Simulation summary

Calculations on Mg on In's site near the interface of amorphous HfO2 on amorphous In3GaZn2O8 (1.1 Å into the amorphous In3GaZn2O8 from interface 2, at a site bonded to 6 O, Fermi level at the VBM of amorphous In3GaZn2O8, against hcp Mg and tetragonal In) with HISS (remark: one site in one model; a hybrid's energy for a metal is a doubtful reference; not checked against measurements) yield a formation energy of the defect with charge q = -1 of 0.98 eV. With RPBE//rev-vdW-DF2, we obtain for SiH3 adsorbed on Ni/Si-terminated NiSi(111) precovered with 8.6 CO per nm² (1.16 nm² cell) (remark: the same calculation in rev-vdW-DF2 missed its lab check on clean surfaces; the surface itself rearranges; the layer rearranges into a higher form than its reference, and a lower one may exist) an E_form using SiH4 gas and H2 gas as references of 0.23 eV and an adsorption energy relative to that on the clean surface (positive = destabilized) of 0.76 eV. With HISS, we obtain for a-In-Ga-Zn-O (In:Ga:Zn = 3:1:2) containing an O_i defect (site whose q = 0 relaxed structure is a peroxide, cation distances 1.99 Å (Zn), 2.29 Å (In) and 2.36 Å (In) for one O, 2.15 and 2.48 Å (both In) for the other, n-type limit with E_F at the CBM, ½O2 reservoir) (remark: a learned potential made the glass; not checked against measurements, and a related check on crystals missed; a single hole may be bound too weakly; one site in one model) a formation energy at charge -1 of 0.20 eV. With HSE06, we obtain for Ga_As near the Al2O3/As-terminated GaAs(001) interface (9.4 Å into the GaAs from interface 2, the lower As-terminated (001) face of GaAs against Al2O3, at a site bonded to 4 Ga, Fermi level at the VBM of GaAs, against α-Ga and grey As) (remark: one site in one model; a hybrid's energy for a metal is a doubtful reference; not checked against measurements) a formation energy of the defect with charge q = -2 of 3.67 eV. Calculations on interstitial H near the interface of GeO2 on Ge(001) (5.0 Å into the amorphous GeO2 from interface 1, bonded to 1 O at charge +1, bonded to 1 O at charge -1, Fermi level at the VBM of Ge, against H2 molecules) with HISS (remark: one site in one model; the H stays a proton, with its electrons on the stack's own atoms; not converged with the cell's size; not checked against measurements) yield a formation energy of the defect with charge q = 0 of 0.37 eV. Calculations on interstitial Si near the interface of HfO2/SiO2 on Si(001) (0.4 Å into the amorphous SiO2 from interface 2, the first interface of SiO2 with HfO2, bonded to 3 O + 1 Si at charge +2, bonded to 3 O + 1 Si at charge 0, Fermi level at the VBM of Si, against Si) with HSE06 (remark: one site in one model; not converged with the cell's size; not checked against measurements) yield a formation energy of the defect with charge q = 0 of 2.69 eV. With r2SCAN+rVV10//rev-vdW-DF2, we obtain for CH3CH2CH2 on the Si-terminated ZrSi2(021) surface (axes c < a < b) (remark: the same calculation in rev-vdW-DF2 missed its lab check) an E_form using CH4 gas and H2 gas as references of 0.93 eV. Calculations on near-interface Sn_Ga in an a-HfO2/a-InGaZnO4 stack (2.9 Å into the amorphous InGaZnO4 from interface 1, at a site bonded to 4 O, Fermi level at the VBM of amorphous InGaZnO4, against grey Sn and α-Ga) with HSE06 (remark: one site in one model; a hybrid's energy for a metal is a doubtful reference; not checked against measurements) yield a formation energy of the defect with charge q = +1 of -1.65 eV. With PBEsol on r2SCAN geometries, we obtain for a neutral Sc vacancy in ScAl (Pm-3m) (rich limits set by the pure elements or spontaneous vacancies, ignoring other compounds) (remark: not checked against measurements) a formation energy in the Sc-rich limit of 1.28 eV and a formation energy in the Al-rich limit of 0.35 eV. Calculations on Ga on Al's site near the interface of Al2O3 on Al0.25Ga0.75N(0001) (2.8 Å into the amorphous Al2O3 from interface 1, the Ga face, (0001), of Al0.25Ga0.75N against Al2O3, at a site bonded to 6 O, Fermi level at the VBM of Al0.25Ga0.75N, against α-Ga and fcc Al) with r²SCAN (remark: one site in one model; not checked against measurements) yield a formation energy of the defect with charge q = 0 of 3.28 eV. Calculations on CCHCC adsorbed on Al/Cu-terminated θ-CuAl2(101) with rev-vdW-DF2 (remark: this method missed its lab check) yield an E_form using CH4 gas and H2 gas as references of 7.14 eV. With optB88-vdW//rev-vdW-DF2, we obtain for NiI adsorbed on the Al-terminated NiAl(100) surface (remark: the same calculation in rev-vdW-DF2 missed its lab check) a formation energy referenced to solid Ni and gas-phase HI and H2 of -2.64 eV. With DD-PBE0, we obtain for a-In-Ga-Zn-O (In:Ga:Zn = 2:1:2) containing an O_i defect (relative to (1/2)O2 with E_F at the CB minimum, site whose relaxed q = 0 state is a peroxy group, bonds in Å: first O to Ga 1.88 and In 2.24, second O to In 2.19 and 2.24) (remark: a learned potential made the glass; not checked against measurements, and a related check on crystals missed; a single hole may be bound too weakly; one site in one model; includes a lasting rearrangement of the glass; a lower form of another sort isn't counted) a formation energy at charge -1 of 0.27 eV. Calculations on CH2C(O)CHCC on Al/Ru-terminated RuAl(110) with rev-vdW-DF2 (remark: this method missed its lab check) yield an E_form (ref. CH4(g), H2O(g), H2(g)) of 5.25 eV. With HSE06+D3(BJ), we obtain for H at an interstitial site near the interface between the MoS2 monolayer and its amorphous Al2O3 overlayer (0.4 Å into the amorphous Al2O3 from interface 1, bonded to 1 O at charge +1, bonded to 1 S at charge -1, Fermi level at the VBM of monolayer MoS2, against H2 molecules) (remark: one site in one model; not checked against measurements) a formation energy of the defect with charge q = +1 of -2.22 eV and a formation energy of the defect with charge q = -1 of 3.22 eV. Calculations on near-interface Zn_Hf in an a-HfO2/a-InGa3Zn2O8 stack (located 0.9 Å from interface 2 within amorphous HfO2, 6 O nearest neighbours, E_F at VBM(a-InGa3Zn2O8), μ referenced to hcp Zn, hcp Hf) with r²SCAN (remark: one site in one model; not checked against measurements) yield a formation energy of the defect with charge q = 0 of 8.62 eV, a formation energy of the defect with charge q = -1 of 9.40 eV and a formation energy of the defect with charge q = -2 of 10.05 eV.